Compound; Space group; Case; Theory; Remark; Result
ordered Hf₀.₅Zr₀.₅O₂; Pc; Co-for-Hf substitution, polar orthorhombic phase, Hf and Zr in alternate (001) planes, charge -1, spin 2, about C1 symmetry, nucleus: O with 1 Hf at 2.10 Å, 2 Zr at 2.11 to 2.23 Å and 1 Co at 2.22 Å, 2.22 Å from the atom with the most spin; HSE06 hybrid DFT; -; "isotropic ¹⁷O hyperfine coupling a -9.19 MHz; axial ¹⁷O hyperfine coupling b (A∥ = a + 2b) -3.62 MHz; quadrupole coupling eQVzz/h of ¹⁷O -1.05 MHz; field-gradient asymmetry η 0.68; net spin on the atom (in its Voronoi cell) 0.076 electrons; net s spin on the atom (in its PAW sphere) 0.005 electrons"
gaseous CrOCl2; -; name: dichlorooxochromium; binary-encounter-Bethe (BEB) theory on G0W0 levels//ωB97X-D3(BJ); not checked against measurements; "peak total electron-impact ionization cross section 11.2 Å²; electron energy at the peak of the ionization cross section 80 eV"
α-cristobalite SiO₂(101) surface with 4.9 single silanol groups per nm²; -; "O atom (in C6H18N3O3Zr; bonded to O and C; accepting an H bond from O) of the adsorbed product of the step O-Zr(NMe2)3* + O3 → O-Zr(NMe2)2(NMeCH2-OOOH)* (earlier: Zr(NMe2)4 binds at O-H and loses NMe2 as HNMe2), coverage 0.61 per nm²"; r2SCAN ΔSCF on r2SCAN+rVV10 geometries; "not checked against measurements; the product may have lower forms"; initial-state part of the O 1s shift (relative to O bonded to O in gaseous O3) -0.76 eV
borosilicate glass with four B to 15 Si (modelled as Si30B8O72); -; one H2O molecule, at one cell's lowest site, centred 2.08 Å from the nearest atom of the undisturbed glass, closest contact O to B 1.71 Å; PBE0-D3(BJ) on r2SCAN+rVV10 geometries; "not checked against measurements; the glass is a bond-switching model"; solution energy (from the free gas, negative if bound) -0.49 eV
vitreous Al₂SiO₅; -; reaction Al-O + HBr → Al-Br + H-O of one molecule with one Al-O bond, at one 1.81 Å bond picked as typical, with the attacked Al bonded to 4 O, and the leaving O to 3 Al at angles of 110° and 115° to the bond, in the product; r2SCAN+rVV10; "a learned potential made the glass; other bonds change too; the attacked bond doesn't fully break; the search may have missed a lower form"; "distance from the attacked Al to the leaving O 1.82 Å; distance from the attacked Al to the molecule's Br 2.93 Å; distance from the molecule's Br to the transferred H 2.72 Å; distance from the leaving O to the transferred H 1.00 Å"
Ni₃Si; Pm3̄m; S bound to the Si vacancy; r2SCAN meta-GGA; "not checked against measurements; the small cell strains the interstitial, raising its energy"; "log10 of the vacancies per host atom needed to trap half of the S (100 °C) -74.9; log10 of the vacancies per host atom needed to trap half of the S (400 °C) -41.9; log10 of the vacancies per host atom needed to trap half of the S (800 °C) -26.7"
MoP; P-6m2; free-standing 3.02 nm thick (0001) film, 19 atomic layers, both faces Mo-terminated, with 5.5 O atoms/nm² adsorbed in an ordered layer on the top face, 300 K, current along [11-20], by projection on atomic spheres; r2SCAN meta-GGA; -; "share of the ballistic conductance (layer 18 from the top, P) 0.4 %; share of the ballistic conductance (layer 19 from the top, Mo) 11.1 %"
vacancy-compensated Be-doped HfO₂ in the antipolar Pbca structure, 3.12% Be on cation sites, 1.56% V_O on O sites; -; clamped to the polar phase's (001) plane at -2% biaxial strain, in its own lowest orientation, one quasi-random Hf31BeO63 cell; HSE06 on r2SCAN+rVV10 geometries; not checked against measurements; energy relative to the polar Pca21 film -41.4 meV per formula unit